Within PBE+U, CaNi4O6 (Cmcm) is found to have a largest spin moment on one atom of 1.660 μB.
Within PBEsol, double perovskite FeCrLa2O6 (No. 148) (under uniaxial strain of +1.5% in the [1-100] direction) is found to have a largest spin moment on one atom of 3.761 μB, an energy relative to the unstrained cell of 0.851 meV/atom and a uniaxial stress, positive in tension of 3.017 GPa.
potassium sodium manganese fluoride (K2NaMnF6) (No. 139) was studied in PBE, where its largest spin moment on one atom equals 3.602 μB.
Within r2SCAN, NiAs-type MnSe (P63/mmc) (+3% biaxial strain in the (0001) plane) is found to have a largest spin moment on one atom of 4.319 μB.